indium gallium oxide (amorphous, 1 In per 5 Ga), Ga atom (bonded to 5 O; 3.14 Å from the defect) at an O vacancy (charge +2; the missing O was bonded to 1 In and 2 Ga; nearest metals Ga at 2.4 Å, Ga at 2.6 Å, In at 2.6 Å, In at 3.0 Å and Ga at 3.1 Å)
functional: HSE06 on r²SCAN geometries
remark: such values missed their lab check; a learned potential made the glass; includes a lasting rearrangement of the glass
C_Q(⁷¹Ga): -9.0 MHz

amorphous Ga2O3, Ga atom (bonded to 5 O; to 6 O without the defect; 2.18 Å from the defect) at an O vacancy (charge 0; the missing O was bonded to 4 Ga; nearest metals Ga at 1.2 Å, Ga at 1.7 Å, Ga at 2.2 Å, Ga at 2.5 Å and Ga at 3.5 Å)
functional: HSE06 on r²SCAN geometries
remark: such values missed their lab check; a learned potential made the glass
C_Q(⁷¹Ga): -17.6 MHz